Calculated properties

HSE06 with spin–orbit coupling gives In0.0625Al0.5625Ga0.375As/AlAs on GaAs(001) a CBO (second layer − the first layer) of -0.228 eV, a VBO (first layer − the second layer) of 0.285 eV, a theoretical bandgap of the first layer of 1.92 eV and a theoretical bandgap of the second layer of 1.97 eV.

r2SCAN meta-GGA predicts that Ba3O7Sn2 [I4/mmm] (partner: Ag(001), face: (0 0 1)) has a work of adhesion Wad on Ag(001) (r2SCAN) of 0.33 J/m2, a Wad/W_coh with Ag(001) (r2SCAN) of 0.17 and a r2SCAN interface energy with Ag(001) of 1.20 J/m2.

r²SCAN+rVV10 gives P63/mmc TaS2(0001) on I4/mmm Ba3In2O6(001) (remark: this method failed a lab check: work of separation) an interface separation energy of 0.507 J/m2.

r²SCAN+rVV10 with HSE06 band edges gives LaZn(110) on a silicon carbide (110) [F-43m] substrate (remark: this method failed a lab check: a barrier's change between two metals on one substrate) a Schottky barrier to the conduction band of 0.688 eV and a Schottky barrier to the valence band of 1.54 eV.

r²SCAN+rVV10 gives hexagonal niobium nitride (10-10) on a dicalcium silicide (100) substrate (remark: this method failed a lab check: work of separation) an interface separation energy of 1.32 J/m2.

r²SCAN+rVV10 gives cubic strontium zirconate (100) on a silicon(100) substrate a shortest interatomic distance across the interface of 1.70 Å and an interfacial dipole shift of -3.71 eV.

r²SCAN+rVV10 gives calcium metaniobate (010) on a tetragonal zirconia(100) substrate, coincidence cell 2 an interface separation energy of 1.82 J/m2, a shortest interatomic distance across the interface of 1.91 Å and an interfacial dipole shift of 1.20 eV.

r²SCAN+rVV10 with HSE06 band edges gives bismuth oxide (010)/gadolinium niobate (010), coincidence cell 2 (remark: 4f levels left out) a VBO (film − the substrate) of 1.85 eV and a CBO (film − the substrate) of -0.275 eV.

r2SCAN meta-GGA predicts that the Ga2AsSb(110)/gadolinium monosilicide interface has an interfacial energy of -0.0135 J/m2.

r²SCAN+rVV10 with HSE06 band edges gives a magnesium bromide/germanium selenide heterobilayer (remark: this method failed a lab check: barrier for holes) a VBO (bottom layer − the top layer) of 3.09 eV.

r2SCAN meta-GGA gives Au3Li3Sn2 [R3m] an E_f of -0.45 eV/atom.

r²SCAN+rVV10 gives vanadium(110) on an aluminum antimonide (110) substrate a shortest interatomic distance across the interface of 2.48 Å and an interfacial dipole shift of 0.883 eV.

r²SCAN+rVV10 with HSE06 band edges gives strontium orthovanadate (01-12)/Si3Ge(112) [diamond structure (110)] a VBO (film − the substrate) of -4.02 eV and a CBO (film − the substrate) of 0.390 eV.

r²SCAN+rVV10 with HSE06 band edges gives P-3m1 La2O3(0001) on Fm-3m Mg2Si(111) a VBO (film − the substrate) of -3.50 eV and a CBO (film − the substrate) of 1.23 eV.

r2SCAN meta-GGA gives η2-AlCu(40-1) a specific surface energy of 1.48 J/m2.

r²SCAN+rVV10 gives platinum(111) on a molybdenum disilicide (101) substrate an interface separation energy of 4.51 J/m2, a shortest interatomic distance across the interface of 2.24 Å and a work function of the film minus that of the substrate of 0.713 eV.